Q: What does r²SCAN+rVV10 give for the band of the skeletal bend at C bonded to two C and N (mixed with the bend of CH bonded to two C; the highest in wavenumber of 3 such; one mode per cell) at the reacting site after the step OH* + aniline → NHPh* + H2O on hydroxylated m-HfO2(-111) (2.3 terminal OH and 2.3 μ-OH per nm²) (in-plane cell area of 1.3 nm²) (remark: not checked against measurements; the product may have lower forms)?
A: The surface-normal component of the infrared intensity per cell is 28 km/mol.

Task: estimate the DFT-PBEsol result for the band of the rock of CH3 bonded to N (the 3rd highest in wavenumber of 3 such; 2 modes per cell) at the reacting site before the step O-H* + (O)2Hf(C5H5)(NMe2)* → (O)3Hf(C5H5)* + HNMe2 (earlier: HfCp(NMe2)3 binds at O-H and loses NMe2 as HNMe2, then the grafted group loses NMe2 as HNMe2 to another O-H) on amorphous SiO2 with 4.1 OH per nm² (1.5 nm² cell) (remark: not checked against measurements; one small patch, and a learned potential made the glass; rough, from few k-points).
Answer: sum of the two in-plane components of the infrared intensity per cell 7.4 km/mol

Task: estimate the rev-vdW-DF2 result for the band of the antisymmetric Ge-H stretch of GeH3 bonded to Ge (mixed with the antisymmetric Ge-H stretch of GeH3 bonded to Si; 2 modes per cell) at the reacting site after the step Ge2H6(g) → GeH3* + GeH3* (at the two atoms of one dimer (bare Si and bare Ge)) on otherwise H-covered Si(001)-2×1 (2.4 nm² cell) (remark: not checked against measurements; the product may have lower forms).
Answer: surface-normal component of the infrared intensity per cell 14 km/mol

Task: estimate the DFT-PBEsol result for the band of the Ga-O stretch of OH bonded to Ga (one mode per cell) at the reacting site before the step O-SiH3* + H2O → O-SiH2(OH)* + H2 (earlier: SiH3(NiPr2) binds at O-H and loses NiPr2 as HNiPr2) on amorphous InGaZnO4 with 6.9 OH per nm² (1.2 nm² cell) (remark: not checked against measurements; one small patch, and a learned potential made the glass; rough, from few k-points).
Answer: sum of the two in-plane components of the infrared intensity per cell 150 km/mol

Task: estimate the r²SCAN+rVV10 result for the band of the antisymmetric N-H stretch of weakly hydrogen-bonded NH2 bonded to Al (3 modes per cell) at the reacting site before the step N-H* + Hf(NEtMe)4 → N-Hf(NEtMe)3* + HNEtMe on AlN(10-10) slab with a single H adsorbed on every top-layer N and a single NH2 on every top-layer Al (in-plane cell area of 0.9 nm²) (remark: not checked against measurements).
Answer: surface-normal component of the infrared intensity per cell 0.9 km/mol

Q: What does DFT-PBEsol give for the band of the symmetric Ir-O stretch of OH bonded to two Ir (one mode per cell) at the reacting site after the step Ru(EtCp)2 → C14H17Ru* + H* (Ru(EtCp)2 dissociates at a C-H bond of an ethyl's CH3) on Ir(111)-(2×2)-O (fcc hollow, 1/4 ML) (in-plane cell area of 1.0 nm²) (remark: not checked against measurements; the product may have lower forms)?
A: The surface-normal component of the infrared intensity per cell is 0.0 km/mol.

Task: estimate the DFT-PBEsol result for the band of the rock of NH2 bonded to Si (the higher in wavenumber of 2 such; 2 modes per cell) at the reacting site after the step Ru(chd)(CO)3 → Ru(chd)(CO)2* + CO (chd = 1,3-cyclohexadiene) on β-Si3N4(0001) (NH2: 6.0 nm⁻², NH: 6.0 nm⁻²) (in-plane cell area of 1.5 nm²) (remark: not checked against measurements; the product may have lower forms; less sure, as it couples to atoms that were held).
Answer: surface-normal component of the infrared intensity per cell 2.7 km/mol

Q: What does r²SCAN+rVV10 give for the band of the antisymmetric deformation of CH3 bonded to C (2 modes per cell) at the reacting site after the step EtSH → SEt* + H* (EtSH dissociates at a bond to H) on clean W(110) surface (in-plane cell area of 1.1 nm²) (remark: not checked against measurements; the product may have lower forms)?
A: The surface-normal component of the infrared intensity per cell is 3.4 km/mol.

Q: What does DFT-PBEsol give for the band of the C-O stretch of CO bonded to W (the lower in wavenumber of 2 such; 2 modes per cell) at the reacting site after the step W(CO)6 → W(CO)5* + CO* on clean Ru(0001) surface (in-plane cell area of 1.0 nm²) (remark: not checked against measurements; the product may have lower forms)?
A: The surface-normal component of the infrared intensity per cell is 9.3 km/mol.

Task: estimate the rev-vdW-DF2 result for the band of the antisymmetric deformation of CH3 bonded to O (2 modes per cell) at the reacting site before the step OMe* + H* → MeOH (earlier: MeOH dissociates at a bond to H) on clean Mo(110) surface (in-plane cell area of 1.1 nm²) (remark: not checked against measurements).
Answer: surface-normal component of the infrared intensity per cell 0.1 km/mol

Task: estimate the DFT-PBEsol result for the band of the Sn-Cl stretch of Cl bonded to Sn (one mode per cell) at the reacting site after the step HfCl4 → HfCl3* + Cl* on clean rutile SnO2(110) (in-plane cell area of 1.3 nm²) (remark: not checked against measurements; the product may have lower forms; less sure, as it couples to atoms that were held).
Answer: surface-normal component of the infrared intensity per cell 14 km/mol

Q: What does rev-vdW-DF2 give for the band of the symmetric stretch of H bonded to B and Ge (mixed with the antisymmetric stretch of H bonded to B and Ge; one mode per cell) at the reacting site after the step B2H6(g) → BH3* + BH3(g) (at the two atoms of one dimer (bare Ge and bare Ge)) on Ge(001)-2×1 with adsorbed H on all spectator sites (in-plane cell area of 2.6 nm²) (remark: not checked against measurements; the product may have lower forms)?
A: The surface-normal component of the infrared intensity per cell is 21 km/mol.

Task: estimate the DFT-PBEsol result for the band of the symmetric Rh-Si stretch of Si bonded to three Rh (one mode per cell) at the reacting site after the step SiH3* → SiH2* + H* (earlier: SiH4 dissociates at its bond to H) on bare Rh(111) (1.0 nm² cell) (remark: not checked against measurements; two H had left the Si atom beforehand, which the equation doesn't show; the product may have lower forms).
Answer: surface-normal component of the infrared intensity per cell 0.1 km/mol

Q: What does DFT-PBEsol give for the band of the antisymmetric B-H stretch of BH2 bonded to two Si (one mode per cell) at the reacting site after the step B2H6(g) → BH3* + BH3(g) (at the two atoms of one dimer (bare Si and bare Si)) on 2×1-reconstructed (001) face of Si0.25Ge0.75 otherwise covered with hydrogen (in-plane cell area of 2.5 nm²) (remark: not checked against measurements; the product may have lower forms)?
A: The surface-normal component of the infrared intensity per cell is 0.0 km/mol.

Q: What does rev-vdW-DF2 give for the band of the Ge-H stretch of GeH bonded to three Si (one mode per cell) at the reacting site after the step O-H* + SiMe3(NMe2) → O-SiMe3* + HNMe2 on Si0.5Ge0.5(100) dimer row with OH on Si and H on Ge in every dimer, alternating side to side (in-plane cell area of 1.2 nm²) (remark: not checked against measurements; one random arrangement of the alloy; the product may have lower forms)?
A: The surface-normal component of the infrared intensity per cell is 18 km/mol.

Q: What does rev-vdW-DF2 give for the band of the Mo-Cl stretch of Cl bonded to Mo (mixed with the W-O stretch of O bonded to Mo and W; one mode per cell) at the reacting site after the step MoO2Cl2 → MoO2Cl* + Cl* on WO3(001) (monoclinic, clean surface) (in-plane cell area of 1.1 nm²) (remark: not checked against measurements; the product may have lower forms)?
A: The surface-normal component of the infrared intensity per cell is 6.2 km/mol.